First-principles data

Compound  Space group  System  Theory  Remark  Result
a-In-Zn-O (cation ratio In:Zn = 2:1)  -  Zn atom (bonded to 4 O; 2.47 Å from the defect) (the higher in shift of 2 such) at interstitial H (charge -1; as a hydroxyl; nearest metals Zn at 2.4 Å, Zn at 2.5 Å, Zn at 2.5 Å, Zn at 2.6 Å and In at 3.0 Å)  r2SCAN  not checked against measurements; a learned potential made the glass; it may ionize in a larger cell; metals trap two of the electrons, and in HSE06 such forms are almost never as stable as charge +1; without the cell's charged background, about 0.2 eV higher per unit of positive charge; with the core hole its sign may differ  initial-state Zn 1s binding energy relative to the average for zinc in the defect-free film 0.44 eV; initial-state chemical shift of the Zn 1s XPS binding energy from the same atom's defect-free value 0.21 eV
HfSiO4  I41/amd  Ni on Hf's site  DD-RSH-CAM  -  nearest-neighbour distance d_NN of Ni (neighbour: O), charge -2 2.10 Å; Δr(Ni) from the lattice site, q = -2 0.31 Å; nearest-neighbour distance d_NN of Ni (neighbour: O), charge -3 2.18 Å; Δr(Ni) from the lattice site, q = -3 0.02 Å